* ferroelectric t-BaTiO3(001) (P4mm) between (001)-oriented iridium plates with no voltage across them, 17 cation planes thick, ending in BaO, fcc Ir strained to fit the film, abrupt single-domain model: PBEsol with a finer k-mesh on r2SCAN+rVV10 geometries (remark: the same calculation in HSE06 missed its lab check; carriers spilled into the film in r2SCAN+rVV10, so barriers and fields reflect a pinned band edge, not the interface) electron SBH at the interface on the tail side of the polarization vector -0.23 eV, n-type Schottky barrier with polarisation pointing towards the interface 0.66 eV, hole Schottky barrier height with polarization pointing away from the interface 2.07 eV, Schottky barrier for holes ΦBp (P toward the contact) 1.19 eV
* a shorted capacitor of polar (Pca21) Hf0.5Zr0.5O2 (001) between Pd(111) electrodes, 8 cation planes thick, ordered alloy, fcc Pd strained to fit the film, abrupt single-domain model, polarization counted from cubic fluorite: RPBE on r2SCAN+rVV10 geometries (remark: the same calculation in HSE06 missed its lab check; the electrode is strained by up to 5.4%) electron SBH at the interface on the tail side of the polarization vector 2.24 eV, n-type Schottky barrier with polarisation pointing towards the interface 2.54 eV, hole Schottky barrier height with polarization pointing away from the interface 1.92 eV, Schottky barrier for holes ΦBp (P toward the contact) 1.62 eV
* shorted metal-ferroelectric-metal structure of Pca2_1 ZrO2(001) with Re(0001) as top and bottom electrodes, 8 cation planes thick, hcp Re strained to fit the film, abrupt single-domain model, polarization counted from cubic fluorite: TASK on r2SCAN+rVV10 geometries (remark: the same calculation in HSE06 missed its lab check; the electrode is strained by up to 6.0%) electron SBH at the interface on the tail side of the polarization vector 1.79 eV, n-type Schottky barrier with polarisation pointing towards the interface 2.47 eV, hole Schottky barrier height with polarization pointing away from the interface 3.36 eV, Schottky barrier for holes ΦBp (P toward the contact) 2.68 eV
* a shorted capacitor of polar (Pca21) Hf0.5Zr0.5O2 (111) between Ti(0001) electrodes, 6 cation planes thick, ordered alloy, hcp Ti strained to fit the film, abrupt single-domain model, polarization counted from cubic fluorite: LDA on r2SCAN+rVV10 geometries (remark: the same calculation in HSE06 missed its lab check; the electrode is strained by up to 7.9%; an electrode reconstructed) electron SBH at the interface on the tail side of the polarization vector 0.81 eV, n-type Schottky barrier with polarisation pointing towards the interface 0.91 eV, hole Schottky barrier height with polarization pointing away from the interface 3.14 eV, Schottky barrier for holes ΦBp (P toward the contact) 3.04 eV
* a shorted capacitor of wurtzite Al0.75Sc0.25N (0001) between N-ended TaN(111) electrodes, 8 cation planes thick, ordered alloy with zigzag chains of the rarer cation, rock-salt TaN strained to fit the film, abrupt single-domain model: PBEsol on r2SCAN+rVV10 geometries (remark: the same calculation in HSE06 missed its lab check; an electrode reconstructed) electron SBH at the interface on the tail side of the polarization vector 1.56 eV, n-type Schottky barrier with polarisation pointing towards the interface 1.94 eV, hole Schottky barrier height with polarization pointing away from the interface 2.15 eV, Schottky barrier for holes ΦBp (P toward the contact) 1.77 eV
* short-circuited TaN(111)/wz-GaN(0001)/TaN(111) heterostructure with each electrode terminated by its Ta plane, 8 cation planes thick, rock-salt TaN strained to fit the film, single domain: PBEsol on r2SCAN+rVV10 geometries (remark: the same calculation in HSE06 missed its lab check; an interface reacted; a band edge is near the Fermi level in r2SCAN+rVV10, so carriers may spill into the film; in GaN, electron barriers came out too high and hole barriers too low) electron SBH at the interface on the tail side of the polarization vector 0.36 eV, n-type Schottky barrier with polarisation pointing towards the interface -0.11 eV, hole Schottky barrier height with polarization pointing away from the interface 1.58 eV, Schottky barrier for holes ΦBp (P toward the contact) 2.05 eV
* a shorted capacitor of tetragonal (P4mm) BaTiO3 (001) between TiN(001) electrodes, 16 cation planes thick, ending in TiO2 below and BaO above, rock-salt TiN strained to fit the film, abrupt single-domain model, polarized toward the top interface: RPBE on r2SCAN+rVV10 geometries (remark: the same calculation in HSE06 missed its lab check; the electrode is strained by up to 6.1%; carriers spilled into the film in r2SCAN+rVV10, so barriers and fields reflect a pinned band edge, not the interface) electron SBH at the interface on the tail side of the polarization vector -0.04 eV, n-type Schottky barrier with polarisation pointing towards the interface -0.22 eV, hole Schottky barrier height with polarization pointing away from the interface 1.94 eV, Schottky barrier for holes ΦBp (P toward the contact) 2.12 eV
* polar Pca2_1 HfO2(001) slab between two IrAl(110) electrodes held at the same potential, 8 cation planes thick, CsCl-type IrAl strained to fit the film, abrupt single-domain model, polarization counted from cubic fluorite: HSE06 band edges on the r2SCAN+rVV10 line-up (remark: this method missed its lab check; sensitive to the k-mesh) electron SBH at the interface on the tail side of the polarization vector 2.98 eV, n-type Schottky barrier with polarisation pointing towards the interface 2.97 eV, hole Schottky barrier height with polarization pointing away from the interface 3.17 eV, Schottky barrier for holes ΦBp (P toward the contact) 3.18 eV
* Mo(110)/wz-AlN(0001)/Mo(110) heterostructure under short-circuit conditions, 10 cation planes thick, bcc Mo strained to fit the film, abrupt single-domain model: LDA on r2SCAN+rVV10 geometries (remark: the same calculation in HSE06 missed its lab check) electron SBH at the interface on the tail side of the polarization vector 1.95 eV, n-type Schottky barrier with polarisation pointing towards the interface 2.54 eV, hole Schottky barrier height with polarization pointing away from the interface 2.38 eV, Schottky barrier for holes ΦBp (P toward the contact) 1.80 eV
* a shorted capacitor of polar (Pca21) Hf0.5Zr0.5O2 (001) between Ru(0001) electrodes, 8 cation planes thick, ordered alloy, hcp Ru strained to fit the film, abrupt single-domain model, polarization counted from cubic fluorite: PBEsol with a finer k-mesh on r2SCAN+rVV10 geometries (remark: the same calculation in HSE06 missed its lab check; the electrode is strained by up to 5.9%) electron SBH at the interface on the tail side of the polarization vector 1.86 eV, n-type Schottky barrier with polarisation pointing towards the interface 2.04 eV, hole Schottky barrier height with polarization pointing away from the interface 2.19 eV, Schottky barrier for holes ΦBp (P toward the contact) 2.00 eV
* Pt(111)/wz-Al0.67Sc0.33N(0001)/Pt(111) heterostructure under short-circuit conditions, 10 cation planes thick, ordered alloy with zigzag chains of the rarer cation, fcc Pt strained to fit the film, abrupt single-domain model: LDA on r2SCAN+rVV10 geometries (remark: the same calculation in HSE06 missed its lab check) electron SBH at the interface on the tail side of the polarization vector 1.53 eV, n-type Schottky barrier with polarisation pointing towards the interface 1.81 eV, hole Schottky barrier height with polarization pointing away from the interface 1.27 eV, Schottky barrier for holes ΦBp (P toward the contact) 0.98 eV
* Al(111)/wz-Al0.67Sc0.33N(0001)/Al(111) heterostructure under short-circuit conditions, 8 cation planes thick, ordered alloy with zigzag chains of the rarer cation, fcc Al strained to fit the film, abrupt single-domain model: r2SCAN+rVV10 (remark: the same calculation in HSE06 missed its lab check; an electrode reconstructed) electron SBH at the interface on the tail side of the polarization vector 0.97 eV, n-type Schottky barrier with polarisation pointing towards the interface 1.14 eV, hole Schottky barrier height with polarization pointing away from the interface 2.38 eV, Schottky barrier for holes ΦBp (P toward the contact) 2.22 eV
* a shorted capacitor of polar (Pca21) Hf0.5Zr0.5O2 (001) between Ti-ended TiN(111) electrodes, 8 cation planes thick, ordered alloy, rock-salt TiN strained to fit the film, abrupt single-domain model, polarization counted from cubic fluorite, with 1/2 O removed for each outermost cation at its top interface, polarized away from the top interface: spin-polarized r2SCAN+rVV10 on geometries relaxed without spin (remark: the same calculation in HSE06 missed its lab check; the film became distorted at an interface) electron SBH at the interface on the tail side of the polarization vector 1.02 eV, n-type Schottky barrier with polarisation pointing towards the interface 0.50 eV, hole Schottky barrier height with polarization pointing away from the interface 3.56 eV, Schottky barrier for holes ΦBp (P toward the contact) 4.07 eV
* metal-ferroelectric-metal stack of (001)-oriented Pca2_1 HfO2 and Si-terminated CoSi2(001) at zero bias, 8 cation planes thick, fluorite-type CoSi2 strained to fit the film, abrupt single-domain model, polarization counted from cubic fluorite: self-consistent HSE06 on r2SCAN+rVV10 geometries (remark: the same calculation in HSE06 missed its lab check; the electrode is strained by up to 5.6%; a hybrid is unreliable in the metal) electron SBH at the interface on the tail side of the polarization vector 2.30 eV, n-type Schottky barrier with polarisation pointing towards the interface 2.21 eV, hole Schottky barrier height with polarization pointing away from the interface 3.81 eV, Schottky barrier for holes ΦBp (P toward the contact) 3.90 eV
* a shorted capacitor of tetragonal (P4mm) KNbO3 (001) between Ag(001) electrodes, 17 cation planes thick, ending in NbO2, fcc Ag strained to fit the film, abrupt single-domain model, polarity named as it started: HSE06 band edges on the r2SCAN+rVV10 line-up (remark: this method missed its lab check; the film lost most of its polarization as it relaxed; sensitive to the k-mesh; carriers spilled into the film in r2SCAN+rVV10, so barriers and fields reflect a pinned band edge, not the interface; rough, as the potential in the film isn't linear) electron SBH at the interface on the tail side of the polarization vector -0.25 eV, n-type Schottky barrier with polarisation pointing towards the interface -0.20 eV, hole Schottky barrier height with polarization pointing away from the interface 3.12 eV, Schottky barrier for holes ΦBp (P toward the contact) 3.07 eV
* wurtzite AlN(0001) sandwiched between short-circuited N-terminated WN(0001) electrodes, 8 cation planes thick, NiAs-type WN strained to fit the film, abrupt single-domain model: TASK on r2SCAN+rVV10 geometries (remark: the same calculation in HSE06 missed its lab check; an electrode reconstructed; sensitive to spin) electron SBH at the interface on the tail side of the polarization vector 5.02 eV, n-type Schottky barrier with polarisation pointing towards the interface 5.19 eV, hole Schottky barrier height with polarization pointing away from the interface 0.99 eV, Schottky barrier for holes ΦBp (P toward the contact) 0.82 eV
* a shorted capacitor of tetragonal (P4mm) PbTiO3 (001) between Ru-ended RuAl(001) electrodes, 17 cation planes thick, ending in TiO2, CsCl-type RuAl strained to fit the film, abrupt single-domain model: PBEsol on r2SCAN+rVV10 geometries (remark: the same calculation in HSE06 missed its lab check; the electrode is strained by up to 8.0%; carriers spilled into the film in r2SCAN+rVV10, so barriers and fields reflect a pinned band edge, not the interface) electron SBH at the interface on the tail side of the polarization vector 0.48 eV, n-type Schottky barrier with polarisation pointing towards the interface -0.28 eV, hole Schottky barrier height with polarization pointing away from the interface 1.18 eV, Schottky barrier for holes ΦBp (P toward the contact) 1.94 eV
* short-circuited TaC(111)/wz-GaN(0001)/TaC(111) heterostructure with each electrode terminated by its Ta plane, 8 cation planes thick, rock-salt TaC strained to fit the film, single domain: HSE06 band edges on the r2SCAN+rVV10 line-up (remark: this method missed its lab check; an interface reacted; a band edge is near the Fermi level in r2SCAN+rVV10, so carriers may spill into the film; in GaN, electron barriers came out too high and hole barriers too low) electron SBH at the interface on the tail side of the polarization vector 0.87 eV, n-type Schottky barrier with polarisation pointing towards the interface 0.56 eV, hole Schottky barrier height with polarization pointing away from the interface 2.39 eV, Schottky barrier for holes ΦBp (P toward the contact) 2.70 eV
* polar Pca2_1 Hf0.5Zr0.5O2(001) slab between two TaN(110) electrodes held at the same potential, 8 cation planes thick, ordered alloy, rock-salt TaN strained to fit the film, abrupt single-domain model, polarization counted from cubic fluorite: LDA on r2SCAN+rVV10 geometries (remark: the same calculation in HSE06 missed its lab check) electron SBH at the interface on the tail side of the polarization vector 1.42 eV, n-type Schottky barrier with polarisation pointing towards the interface 0.81 eV, hole Schottky barrier height with polarization pointing away from the interface 2.55 eV, Schottky barrier for holes ΦBp (P toward the contact) 3.16 eV
* shorted metal-ferroelectric-metal structure of Pca2_1 Hf0.5Zr0.5O2(001) with W(110) as top and bottom electrodes, 8 cation planes thick, ordered alloy, bcc W strained to fit the film, abrupt single-domain model, polarization counted from cubic fluorite, with 1 O removed for each outermost cation at its top interface, polarized away from the top interface: LDA on r2SCAN+rVV10 geometries (remark: the same calculation in HSE06 missed its lab check) electron SBH at the interface on the tail side of the polarization vector 1.21 eV, n-type Schottky barrier with polarisation pointing towards the interface 1.58 eV, hole Schottky barrier height with polarization pointing away from the interface 2.80 eV, Schottky barrier for holes ΦBp (P toward the contact) 2.42 eV
* shorted MIM structure with iridium-terminated IrAl(001) plates and a (001)-oriented P4mm BaTiO3 insulator, 16 cation planes thick, ending in TiO2 below and BaO above, CsCl-type IrAl strained to fit the film, abrupt single-domain model, polarized away from the top interface: LDA on r2SCAN+rVV10 geometries (remark: the same calculation in HSE06 missed its lab check; the electrode is strained by up to 6.2%; carriers spilled into the film in r2SCAN+rVV10, so barriers and fields reflect a pinned band edge, not the interface) electron SBH at the interface on the tail side of the polarization vector -0.24 eV, n-type Schottky barrier with polarisation pointing towards the interface -0.14 eV, hole Schottky barrier height with polarization pointing away from the interface 2.02 eV, Schottky barrier for holes ΦBp (P toward the contact) 1.92 eV
* a shorted capacitor of wurtzite GaN (0001) between Cr(110) electrodes, 8 cation planes thick, bcc Cr strained to fit the film, single domain: spin-polarized r2SCAN+rVV10 on geometries relaxed without spin (remark: the same calculation in HSE06 missed its lab check; an interface reacted; sensitive to spin; carriers spilled into the film in r2SCAN+rVV10, so barriers and fields reflect a pinned band edge, not the interface; in GaN, electron barriers came out too high and hole barriers too low) electron SBH at the interface on the tail side of the polarization vector -0.15 eV, n-type Schottky barrier with polarisation pointing towards the interface 1.57 eV, hole Schottky barrier height with polarization pointing away from the interface 2.44 eV, Schottky barrier for holes ΦBp (P toward the contact) 0.72 eV
* short-circuited NbN(111)/wz-Al0.67Sc0.33N(0001)/NbN(111) heterostructure with each electrode terminated by its N plane, 8 cation planes thick, ordered alloy with zigzag chains of the rarer cation, rock-salt NbN strained to fit the film, abrupt single-domain model: self-consistent HSE06 on r2SCAN+rVV10 geometries (remark: the same calculation in HSE06 missed its lab check; the electrode is strained by up to 5.0%; an electrode reconstructed; a hybrid is unreliable in the metal) electron SBH at the interface on the tail side of the polarization vector 2.03 eV, n-type Schottky barrier with polarisation pointing towards the interface 1.97 eV, hole Schottky barrier height with polarization pointing away from the interface 2.22 eV, Schottky barrier for holes ΦBp (P toward the contact) 2.28 eV
* short-circuited SrRuO3/PbTiO3/SrRuO3 (001) capacitor with a tetragonal P4mm film and RuO2-terminated electrodes, 17 cation planes thick, ending in PbO, cubic perovskite SrRuO3 strained to fit the film, abrupt single-domain model: PBEsol with a finer k-mesh on r2SCAN+rVV10 geometries (remark: the same calculation in HSE06 missed its lab check; a band edge is near the Fermi level in r2SCAN+rVV10, so carriers may spill into the film) electron SBH at the interface on the tail side of the polarization vector 1.03 eV, n-type Schottky barrier with polarisation pointing towards the interface -0.09 eV, hole Schottky barrier height with polarization pointing away from the interface 0.61 eV, Schottky barrier for holes ΦBp (P toward the contact) 1.73 eV
* short-circuited RuO2(101)/wz-GaN(0001)/RuO2(101) heterostructure with each electrode terminated by its O plane, 8 cation planes thick, rutile RuO2 strained to fit the film, single domain: PBEsol on r2SCAN+rVV10 geometries (remark: the same calculation in HSE06 missed its lab check; the electrode is strained by up to 5.2%; an electrode reconstructed; an interface reacted; in GaN, electron barriers came out too high and hole barriers too low) electron SBH at the interface on the tail side of the polarization vector 1.33 eV, n-type Schottky barrier with polarisation pointing towards the interface 0.61 eV, hole Schottky barrier height with polarization pointing away from the interface 0.61 eV, Schottky barrier for holes ΦBp (P toward the contact) 1.33 eV
* a shorted capacitor of polar (Pca21) Hf0.5Zr0.5O2 (001) between Mo(110) electrodes, 8 cation planes thick, ordered alloy, bcc Mo strained to fit the film, abrupt single-domain model, polarization counted from cubic fluorite, with W in place of all the outermost cations and 1 O added for each outermost cation at its top interface, polarized toward the top interface: TASK on r2SCAN+rVV10 geometries (remark: the same calculation in HSE06 missed its lab check) electron SBH at the interface on the tail side of the polarization vector 1.99 eV, n-type Schottky barrier with polarisation pointing towards the interface 1.83 eV, hole Schottky barrier height with polarization pointing away from the interface 3.36 eV, Schottky barrier for holes ΦBp (P toward the contact) 3.51 eV
* short-circuited SrIrO3/PbZr0.5Ti0.5O3/SrIrO3 (001) capacitor with a tetragonal P4mm film and IrO2-terminated electrodes, 17 cation planes thick, ending in PbO, ordered alloy, cubic perovskite SrIrO3 strained to fit the film, abrupt single-domain model: LDA on r2SCAN+rVV10 geometries (remark: the same calculation in HSE06 missed its lab check; sensitive to spin) electron SBH at the interface on the tail side of the polarization vector 1.54 eV, n-type Schottky barrier with polarisation pointing towards the interface 0.44 eV, hole Schottky barrier height with polarization pointing away from the interface 0.81 eV, Schottky barrier for holes ΦBp (P toward the contact) 1.91 eV
* MFM capacitor at 0 V (ferroelectric: Pca21 ZrO2 (111), both electrodes: Ir (111)), 6 cation planes thick, fcc Ir strained to fit the film, abrupt single-domain model, polarization counted from cubic fluorite: LDA on r2SCAN+rVV10 geometries (remark: the same calculation in HSE06 missed its lab check) electron SBH at the interface on the tail side of the polarization vector 1.55 eV, n-type Schottky barrier with polarisation pointing towards the interface 1.73 eV, hole Schottky barrier height with polarization pointing away from the interface 2.22 eV, Schottky barrier for holes ΦBp (P toward the contact) 2.04 eV
* a shorted capacitor of tetragonal (P4mm) BaTiO3 (001) between Pt(001) electrodes, 16 cation planes thick, ending in TiO2 below and BaO above, fcc Pt strained to fit the film, abrupt single-domain model, polarized toward the top interface, reached by spontaneous reversal from the opposite polarity: RPBE on r2SCAN+rVV10 geometries (remark: the same calculation in HSE06 missed its lab check) electron SBH at the interface on the tail side of the polarization vector 0.33 eV, n-type Schottky barrier with polarisation pointing towards the interface 0.90 eV, hole Schottky barrier height with polarization pointing away from the interface 1.60 eV, Schottky barrier for holes ΦBp (P toward the contact) 1.02 eV
* a shorted capacitor of wurtzite Al0.67Sc0.33N (0001) between Al-ended RhAl(001) electrodes, 8 cation planes thick, ordered alloy with zigzag chains of the rarer cation, CsCl-type RhAl strained to fit the film, abrupt single-domain model: r2SCAN+rVV10 (remark: the same calculation in HSE06 missed its lab check; the electrode is strained by up to 5.3%) electron SBH at the interface on the tail side of the polarization vector 0.42 eV, n-type Schottky barrier with polarisation pointing towards the interface 1.54 eV, hole Schottky barrier height with polarization pointing away from the interface 3.02 eV, Schottky barrier for holes ΦBp (P toward the contact) 1.90 eV
* short-circuited TiN(111)/wz-Al0.67Sc0.33N(0001)/TiN(111) heterostructure with each electrode terminated by its Ti plane, 8 cation planes thick, ordered alloy with zigzag chains of the rarer cation, rock-salt TiN strained to fit the film, abrupt single-domain model, with 2/3 N added for each outermost cation at its top interface, polarized away from the top interface: HSE06 band edges on the r2SCAN+rVV10 line-up (remark: this method missed its lab check; the electrode is strained by up to 5.6%; an electrode reconstructed) electron SBH at the interface on the tail side of the polarization vector 2.20 eV, n-type Schottky barrier with polarisation pointing towards the interface 2.04 eV, hole Schottky barrier height with polarization pointing away from the interface 2.06 eV, Schottky barrier for holes ΦBp (P toward the contact) 2.22 eV
* shorted metal-ferroelectric-metal structure of Pca2_1 ZrO2(001) with Al(111) as top and bottom electrodes, 8 cation planes thick, fcc Al strained to fit the film, abrupt single-domain model, polarization counted from cubic fluorite: PBEsol with a finer k-mesh on r2SCAN+rVV10 geometries (remark: the same calculation in HSE06 missed its lab check; the electrode is strained by up to 6.5%) electron SBH at the interface on the tail side of the polarization vector 1.16 eV, n-type Schottky barrier with polarisation pointing towards the interface 1.22 eV, hole Schottky barrier height with polarization pointing away from the interface 2.65 eV, Schottky barrier for holes ΦBp (P toward the contact) 2.59 eV